Calculated properties

Task: estimate the r2SCAN + transition-state theory with r2SCAN vibrations result for an adsorbed lithium atom on the Al/Li-terminated (110) facet of Al3Li in the cubic L1_2 phase (surface atoms displaced to the lowest-energy structure found in the as-cut cell) (remark: this method missed its lab check on pure metals' adatoms; this form of the face wouldn't be stable in equilibrium).
Answer: log10 of the surface-defect hopping diffusivity in cm²/s at 300 °C, transverse to [001] -6.3

Task: estimate the LAK on r2SCAN geometries result for an In atom (bonded to 5 O; 3.44 Å from the defect) at interstitial H (charge -1; as a hydroxyl; nearest metals Ga at 2.5 Å, Zn at 2.7 Å, In at 2.8 Å, In at 3.1 Å and In at 3.1 Å) in amorphous InGaZnO4 of low density (4.75 g/cm³) (remark: such values missed their lab check, which had only other elements; a learned potential made the glass; metals trap two of the electrons, and in HSE06 such forms are almost never as stable as charge +1; includes a lasting rearrangement of the glass).
Answer: C_Q(¹¹⁵In) 362 MHz